Calculated properties

orthorhombic Al1 Ba1 N5 O3 Si4 in Cmc2₁ | DFT-r2SCAN | Fröhlich coupling constant α for electrons 3.26 | binding energy of the electron polaron 153 meV | electron polaron mass 1.3 m_0 | average energy of the polar longitudinal-optic modes 45 meV
tetragonal terbium chromate(V) in I4₁22 | r²SCAN+U (remark: without LO-TO splitting) | maximum zone-center phonon frequency (no LO-TO splitting) 897 cm^-1
Ba2GaTaO6 in Fm-3m, at 600 K | DFT-r2SCAN | phononic part of the thermal conductivity 4.1 W m-1 K-1 | κ_lat without phonon-isotope scattering 4.1 W m-1 K-1 | lattice thermal conductivity at a crystallite size of 100 nm 3.4 W m-1 K-1 | phonon thermal diffusivity 1.4 mm²/s | heat capacity at constant volume (C_v) 2.98 MJ/(m³ K) | heat-capacity-weighted anharmonic linewidth (% of frequency) 4.7
tetragonal iron chromite, at a temperature of 600 K | r²SCAN+U | κ_L,a 8.4 W m-1 K-1 | b-direction phonon thermal conductivity k_ph 8.4 W m-1 K-1 | lattice part of the thermal conductivity along c 8.2 W m-1 K-1
orthorhombic Ba2 Bi1 In1 Se5 in Cmc2₁, hole carriers | r²SCAN + SOC | (S²σ/τ)_max at T = 300 K 9.3 ×10¹⁰ W/(m K² s) | (S²σ/τ)_max at T = 600 K 17 ×10¹⁰ W/(m K² s) | (S²σ/τ)_max at T = 900 K 20 ×10¹⁰ W/(m K² s)
monoclinic B2 Ba2 Ca1 O6 in C2/m | DFT-r2SCAN | √⟨u_a²⟩ of Ba at 298 K 0.077 Å | root-mean-square displacement of barium atoms along b at 298 K 0.085 Å | rms displacement of Ba along c at 298 K 0.106 Å | √⟨u_a²⟩ of Ca at 298 K 0.077 Å | root-mean-square displacement of calcium atoms along b at 298 K 0.075 Å | rms displacement of Ca along c at 298 K 0.085 Å
SbSeI in Pnma, at 300 K | r²SCAN+rVV10 | ω at 50% κ_ph accumulation (100 nm grains) 37 cm^-1 | ω at 90% κ_ph accumulation (100 nm grains) 110 cm^-1
cubic Ga2 La5 Ru3 in I2₁3 | DFT-r2SCAN | Drude plasma energy 2.1 eV | RMS Fermi speed 0.24 ×10⁶ m/s | electronic density of states N(E_F) for both spin directions 0.70 per eV per atom | λ 0.77 | transport electron-phonon coupling constant 0.78 | phonon energy at which the cumulative transport electron-phonon coupling reaches half its total 9.3 meV
CuPt-ordered In₀.₅Ga₀.₅P in R3m | DFT-r2SCAN (remark: signs depend on the cell's orientation) | 33 component of the linear electro-optic tensor r -3.46 pm/V | 22 component of the linear electro-optic tensor r 1.19 pm/V | 51 component of the linear electro-optic tensor r 0.75 pm/V | 13 component of the linear electro-optic tensor r 0.67 pm/V
trigonal As1 Ge1 Te3 in P3̄1m | HSE06 + SOC | thermopower S (undoped, a direction, 300 K) -626 μV/K | thermopower S (undoped, a direction, 600 K) -294 μV/K | thermopower S (undoped, a direction, 900 K) -179 μV/K | Seebeck coefficient along c at zero doping and T = 300 K -131 μV/K | Seebeck coefficient along c at zero doping and T = 600 K -76 μV/K | Seebeck coefficient along c at zero doping and T = 900 K -67 μV/K
rhombohedral Ba2 La2 Mn1 O12 W2 in R3̄m | r²SCAN+U | calculated energy gap 1.72 eV
tetragonal Al1 Ga1 O6 Te1 in P4₂nm, at a temperature of 600 K | DFT-r2SCAN | κ_L,a 10 W m-1 K-1 | b-direction phonon thermal conductivity k_ph 10 W m-1 K-1 | lattice part of the thermal conductivity along c 11 W m-1 K-1
orthorhombic As2 Ba2 Cd1 in Cmc2₁ | r²SCAN+rVV10 and r²SCAN | wavenumber ν̃ of the most intense IR line 135 cm^-1 | infrared intensity I_IR of the strongest IR-active phonon 293 km/mol | sum of IR intensities 1208 km/mol | frequency of the highest polar LO mode 191 cm^-1
tetragonal Cu1 Fe1 O6 Te1 in P4₂nm | r²SCAN+U and HSE06 | frequency of the highest polar LO mode 736 cm^-1
cubic magnesium orthogermanate in Fd3̄m | DFT-r2SCAN | frequency of the highest polar LO mode 807 cm^-1
monoclinic Ca2 Mg1 O6 Te1 in P2₁/c | DFT-r2SCAN | ε_∞ 3.45 | ionic dielectric constant ε_ion 9.26 | real part of the refractive index 1.86 | refractive index anisotropy (Δn) 0.015 | R (below E_g) 0.090 | high-frequency polarizability α_∞ 12.5 Å³ per formula unit
monoclinic Nb₆C₅, at a temperature of 300 K | DFT-r2SCAN | Λ_median of heat-carrying phonons 130 nm | median velocity of the phonons responsible for heat conduction 2.6 km s⁻¹ | median lifetime of heat-carrying phonons 58 ps
Cr₃B₇O₁₃I boracite, at a temperature of 600 K | r²SCAN+U | phononic part of the thermal conductivity 3.2 W m-1 K-1 | κ_lat without phonon-isotope scattering 3.3 W m-1 K-1 | lattice thermal conductivity at a crystallite size of 100 nm 2.9 W m-1 K-1 | phonon thermal diffusivity 0.90 mm²/s | heat capacity at constant volume (C_v) 3.58 MJ/(m³ K) | heat-capacity-weighted anharmonic linewidth (% of frequency) 6.9
tetragonal Ag1 Hf2 in I4/mmm | DFT-r2SCAN | resistivity ρ at 300 K 18.0 μΩ·cm
Cu2O(SeO3) in P213 | DFT-r2SCAN | average on-site force constant of Cu 193 N/m | average on-site force constant of Se 504 N/m | average on-site force constant of O 219 N/m
orthorhombic B3 H12 K1 Sr1 in Pna2₁ | DFT-r2SCAN (remark: signs depend on the cell's orientation) | second-order non-linear optical coefficient d31 -0.07 pm/V | second-order non-linear optical coefficient d33 0.04 pm/V | second-order non-linear optical coefficient d32 0.01 pm/V
monoclinic Mn2 O8 Pd3 in C2/m, at a temperature of 600 K | r²SCAN+U | κ_L,a 4.9 W m-1 K-1 | b-direction phonon thermal conductivity k_ph 8.9 W m-1 K-1 | lattice part of the thermal conductivity along c 9.7 W m-1 K-1
monoclinic Cr1 Mn2 S1 Se3 in Cm, at a temperature of 300 K | DFT-r2SCAN (remark: metallic, and in good metals electrons carry most of the heat; the lattice part leaves out scattering by electrons, so may be too high) | intragranular κ_lat along the a axis (grain size 100 nm) 1.2 W m-1 K-1 | grain-interior phonon thermal conductivity parallel to b at 100 nm grain size 2.1 W m-1 K-1 | κ_L along c in a single 100 nm grain 1.4 W m-1 K-1
Sb4Se3S3 in P21/m | r²SCAN+rVV10 | vibrational free energy at 50 K 25 meV/atom | vibrational free energy at 100 K 19 meV/atom | vibrational free energy at 200 K -5 meV/atom | vibrational free energy at 298 K -41 meV/atom | vibrational free energy at 600 K -193 meV/atom | vibrational free energy at 1000 K -455 meV/atom